Simulation summary

Task: estimate the HSE06@PBE result for a V_O^{×} center (site 2 of 2) in ordered Ge0.5Si0.5O2 (No. 20) (24-atom simulation cell).
Answer: calculated widest gap near the Fermi level 6.198 eV and calculated gap between filled and empty levels 6.198 eV

Task: estimate the LAK result for rock-salt PbSe (Fm-3m) (remark: doubtful: it includes the strain energy of another functional's geometry).
Answer: formation energy -0.68 eV per atom
When PbSe (Fm-3m) is measured, the formation enthalpy is -102.9 kJ/mol, or -0.5332 eV/atom (298 K).